Computed values

compound, symmetry, case, functional, remark, result
clean hexagonal 4H-SiC(11-20), -, "N atom (bonded to 2 H and C, and to Si of the surface) of intact adsorbed aniline, surface coverage 0.93 nm⁻²", HSE06 ΔSCF on r2SCAN+rVV10 geometries, not checked against measurements, N 1s BE shift (ref. N bonded to 2 H and C in PhNH2 gas) 0.51 eV
alpha-quartz silica, -, "S–vacancy defect pair (S_O–Va_O), charge +1, spin 1/2, about C1 symmetry, nucleus: O with 2 Si at 1.61 Å, 4.64 Å from the atom with the most spin", PBEsol on HSE06 geometries, this charge is never the stable one, ¹⁷O A_iso -15.3 MHz; ¹⁷O anisotropic hfi parameter (A∥ − a)/2 -1.46 MHz; ¹⁷O nuclear quadrupole coupling e²Qq/h -5.10 MHz; local spin population from Voronoi analysis 0.012 electrons
a-In–Ga–Zn–O with cation ratio In:Ga:Zn = 3:1:1, -, "O atom (bonded to 3 In; to 4 In without the defect; 3.74 Å from the defect) at interstitial H (charge -1; as a hydroxyl; nearest metals Zn at 2.3 Å, In at 2.5 Å, Zn at 2.5 Å, In at 2.7 Å and In at 3.0 Å)", DFT (r2SCAN), "not checked against measurements; a learned potential made the glass; metals trap two of the electrons, and in HSE06 such forms are almost never as stable as charge +1; without the cell's charged background, about 0.2 eV higher per unit of positive charge; with the core hole its sign may differ", initial-state oxygen 1s core-electron binding energy minus its mean value in the film without defects -0.22 eV; defect-induced initial-state shift in the O 1s binding energy of the same atom -0.52 eV
"NH2/H-terminated AlN(10-10) (one NH2 on each surface Al, one H on each surface N)", -, "band of the torsion of NH2 bonded to Al (mixed with the wag of NH2 bonded to Al; rock of NH2 bonded to Al; one mode per cell) at the reacting site before the step N-H* + HfCl4 → N-HfCl3* + HCl, simulation cell of 0.9 nm²", HSE06-D3(BJ), "less sure, as it couples to atoms that were held", vibrational frequency in the harmonic approximation 628 cm⁻¹
"Pt(111) surface, no adsorbates or surface termination groups", -, "reaction B2H6 → H* + B2H5* (dissociative adsorption), surface supercell of 1.07 nm²", r2SCAN+rVV10, its electronic state is in doubt; other bonds change too, change in zero-point energy from the separated reactants to the product -0.17 eV
rhodium (Rh), #225, "W solute atom at the (111) surface, unreconstructed vicinal (332), close-packed B-type steps (triangular microfacet), terrace width 12.3 Å, one W per 8.0 Å of step length, W adatom at an hcp terrace site", RPBE on rescaled PBEsol geometries, -, magnetic moment on the W atom 0.0 μ_B
reaction Ru(acac)2(CO)2* + H* → Ru(acac)(CO)2* + Hacac* on Al/Ru-terminated RuAl(110), -, "Hacac: acetylacetone (enol), acac: acetylacetonate", harmonic transition-state theory on rev-vdW-DF2, "this method missed its lab check on barriers; the saddle is only one stage's, and another may be higher; DFT didn't follow the whole path", "log10(kf/s⁻¹) at 200 °C, per site at unit coverages -10.6; log10(kf/s⁻¹) at 300 °C, per site at unit coverages -6.2; log10(kf/s⁻¹) at 400 °C, per site at unit coverages -3.1; log10 of the backward rate constant in site⁻¹ s⁻¹ at 300 °C and unit coverages -12.6"
the reactant complex of the gas-phase protolysis In(OH)2F + H2O → In(OH)3 + HF, -, singlet, ωB97M-V//ωB97X-D3(BJ), not checked against measurements, relative enthalpy at 298 K (vs. separated reactants) -76.8 kJ/mol
amorphous Al2O3 on amorphous SiO2, -, O atom (bonded to 3 Al at 1.78 to 1.94 Å; 3.5 Å from the defect's centre; 3.7 Å into the amorphous Al2O3 from the other interface) at an O vacancy (charge 0; 4.4 Å into the amorphous Al2O3 from the interface) in a stack, PBEsol ΔSCF on HSE06 geometries, atoms' shifts narrowly missed their lab check; one small model of the interface; includes a wider rearrangement of the stack; atoms move off their sites, "O 1s chemical shift relative to the same atom in the absence of the defect 0.14 eV; O 1s core-level shift in the initial-state approximation, with respect to the same atom in the absence of the defect 0.08 eV; core-hole screening contribution to the O 1s shift with respect to the same atom in the absence of the defect 0.06 eV"
β-Si3N4(0001) with 6.0 NH2 and 6.0 NH per nm², -, "band of the rock of NH2 bonded to Si (mixed with the antisymmetric Si-N stretch of NH bonded to two Si; 4 modes per cell) at the reacting site before the step N-H* + HfCl4 → N-HfCl3* + HCl, 1.5 nm² cell", r2SCAN+rVV10, "not checked against measurements; less sure, as it couples to atoms that were held", infrared band strength per cell for out-of-plane polarisation 14 km/mol
interstitial O near the interface of amorphous La2O3 on amorphous SiO2, -, "4.4 Å into the amorphous La2O3 from interface 1, bonded to 2 La + 1 Si at charge +2, bonded to 2 La + 1 Si at charge -2, Fermi level at the VBM of amorphous La2O3, against O2 molecules", DFT (r2SCAN), one site in one model; includes a wider rearrangement of the stack; the defect moves or rebonds away from this site; its depth differs with its charge; not checked against measurements, "formation energy, charge state -2 1.62 eV"
"α-Al2O3 (surface orientation (1-102), no adsorbates)", -, "ordered monolayer of the amine C6H7N (R-NH2 → RNH2*, R = phenyl), 2-molecule cell, 2.74 molecules/nm²", rev-vdW-DF2, this kind of calculation missed its lab check; such tilts were far too large, mean polar angle of the tail axes w.r.t. the surface normal 47.5 °
"Si0.5Ge0.5(100)-(2×1), with one H on each dimer atom, then modified (added O: 13.1 per nm²)", -, "recoil ejection of SiO from the surface, kick along the outward normal to the group SiO as a whole with ligands that it shared with its neighbours, which has 3 Si-O and 1 O-Si bonds to the surface and whose Si lies 4.83 Å below the highest atom, 1.22 nm² cell at 0 K", DFT (r2SCAN), -, "mean length of its Si–O bonds with the surface prior to the kick 1.62 Å; d(O–Si) for the bond to the surface before the kick 1.65 Å; intra-group Si-O bond length in the unkicked structure 1.62 Å; Σq_Bader of the group before the kick 1.60 e; avg. Bader charge (bonded O neighbors, pre-kick) -1.63 e"
a-In–Ga–Zn–O with cation ratio In:Ga:Zn = 5:1:3, -, "O atom (bonded to 2 In and 1 Ga; 3.73 Å from the defect) at interstitial H (charge -1; as H on metal; nearest metals Zn at 1.7 Å, In at 1.9 Å, In at 2.7 Å, In at 3.3 Å and Ga at 3.3 Å)", HSE06 on r2SCAN geometries, such values missed their lab check; a learned potential made the glass; usually not the lowest form at this charge, C_Q (e²qQ/h) of ¹⁷O 5.56 MHz
clean (100) surface of germanium with p(2×2) ordering of buckled dimers, -, "W atom (in F4W; bonded to 4 F, and to 3 Ge of the surface) of the adsorbed product of the step WF5* → WF4* + F* (earlier: WF6 dissociates at its bond to F), surface coverage 0.78 nm⁻²", PBEsol ΔSCF on r2SCAN+rVV10 geometries, "its lab check passed, but had no case like this; its calibration, in a metal, may not carry over; the product may have lower forms; less sure, as electrons probably drifted into a level that the hole pulls down; less sure for a transition metal in a compound", "EB(W 4f7/2) (adsorbate-free surface E_vac = 0, calibrated to one experimental line) 38.50 eV"
interstitial O in amorphous In-Ga-Zn oxide (In:Ga:Zn = 4:1:1), -, -, HSE06 (relaxed in HSE06), a learned potential made the glass; not checked against measurements; it may sooner change its charge at most sites; a lower hop is often missed, "standard deviation over sites of the lowest single-hop barrier (charge -2, the spare oxide ion moves on) 0.41 eV"